DFT results

SnPt2Se6 [R-3]
functional: DFT (PBE)
density of electronic states g(E) within roughly 0.4 eV on either side of the Fermi level: 0.178 states/eV per atom

Sc6CdIn [P-6m2], Ta incorporated on the Sc sublattice (site 2 of 2), 1 in 18
functional: r2SCAN meta-GGA
remark: doubtful: the average over energy may be far from the value at the Fermi level itself, and can even change the other way
density of electronic states g(E) within roughly 0.4 eV on either side of the Fermi level: 1.189 states/eV per atom

permingeatite (Cu3SbSe4)
functional: r2SCAN meta-GGA
density of electronic states g(E) within roughly 0.4 eV on either side of the Fermi level: 0.403 states/eV per atom

TiHfCN [R3m]
functional: DFT-LDA
density of electronic states g(E) within roughly 0.4 eV on either side of the Fermi level: 0.305 states/eV per atom

ScOs2 [P63/mmc]
functional: TPSS
density of electronic states g(E) within roughly 0.4 eV on either side of the Fermi level: 0.883 states/eV per atom

TiV3Al2C2 [P3m1]
functional: r2SCAN+rVV10
density of electronic states g(E) within roughly 0.4 eV on either side of the Fermi level: 0.482 states/eV per atom

Hf2TiC3 [P2/m]
functional: DFT (PBEsol)
density of electronic states g(E) within roughly 0.4 eV on either side of the Fermi level: 0.151 states/eV per atom

TiVCo2Si2 [P21/m]
functional: DFT (PBE)
density of electronic states g(E) within roughly 0.4 eV on either side of the Fermi level: 0.724 states/eV per atom

PtHg2GaPb2 [R-3m], neutral Pt vacancy, 24-atom cell
functional: DFT (PBE)
density of electronic states g(E) within roughly 0.4 eV on either side of the Fermi level: 0.420 states/eV per atom

rock-salt TiC [Fm-3m]
functional: DFT (PBEsol)
density of electronic states g(E) within roughly 0.4 eV on either side of the Fermi level: 0.161 states/eV per atom
Drude ħω_p (rms average over x, y and z): 3.603 eV
product of resistivity and electron mean free path, averaged over directions: 23.19 10⁻¹⁶ Ω m²

La3InN [P4/mmm], Bi incorporated on the In sublattice, under -1.2% of biaxial strain in the (001) plane, 25% Bi
functional: rSCAN
density of electronic states g(E) within roughly 0.4 eV on either side of the Fermi level: 0.505 states/eV per atom

Nb2CAl MAX phase, neutral missing Al atom, 32-atom cell
functional: r2SCAN meta-GGA
density of electronic states g(E) within roughly 0.4 eV on either side of the Fermi level: 0.430 states/eV per atom

MnP-type IrSi [Pnma], As incorporated on the Si sublattice, 1 in 16
functional: DFT (PBE)
remark: doubtful
density of electronic states g(E) within roughly 0.4 eV on either side of the Fermi level: 0.380 states/eV per atom

MgAlB4 [Immm], neutral Al vacancy, 24-atom cell
functional: r2SCAN meta-GGA
density of electronic states g(E) within roughly 0.4 eV on either side of the Fermi level: 0.200 states/eV per atom

NaBi [P4/mmm], Ge substituting for Bi, 1 in 16
functional: DFT (PBEsol)
density of electronic states g(E) within roughly 0.4 eV on either side of the Fermi level: 0.362 states/eV per atom

YSe [I4/mmm], neutral Y vacancy, under -2% of biaxial strain in the (001) plane, 32-atom cell
functional: DFT-LDA
density of electronic states g(E) within roughly 0.4 eV on either side of the Fermi level: 0.414 states/eV per atom

FeI2 [P-3m1], Ga substituting for Fe, 1 in 8
functional: rev-vdW-DF2
density of electronic states g(E) within roughly 0.4 eV on either side of the Fermi level: 0.932 states/eV per atom
electron spin polarization in an energy window around EF: -13.37 %
cell spin magnetic moment: 4.47 μ_B
largest on-site spin moment: 3.340 μ_B

SiC [Pmma]
functional: DFT (PBEsol)
density of electronic states g(E) within roughly 0.4 eV on either side of the Fermi level: 0.151 states/eV per atom

L12 Ag3Au [Pm-3m], neutral missing Ag atom, 32-atom cell
functional: DFT (PBE)
remark: doubtful
density of electronic states g(E) within roughly 0.4 eV on either side of the Fermi level: 0.268 states/eV per atom

TiMo2 [Fmmm], Zr substituting for Ti, 12.5% Zr
functional: DFT (PBEsol)
density of electronic states g(E) within roughly 0.4 eV on either side of the Fermi level: 0.954 states/eV per atom

In2TeP [R-3m]
functional: r2SCAN meta-GGA
density of electronic states g(E) within roughly 0.4 eV on either side of the Fermi level: 0.214 states/eV per atom

Au [Fm-3m]
functional: WC
density of electronic states g(E) within roughly 0.4 eV on either side of the Fermi level: 0.321 states/eV per atom

CuSn3O4 [Pmm2]
functional: PBE+D3(BJ)
density of electronic states g(E) within roughly 0.4 eV on either side of the Fermi level: 0.225 states/eV per atom

ordered Hf0.5Zr0.5C [R-3m]
functional: DFT-LDA
remark: doubtful
density of electronic states g(E) within roughly 0.4 eV on either side of the Fermi level: 0.145 states/eV per atom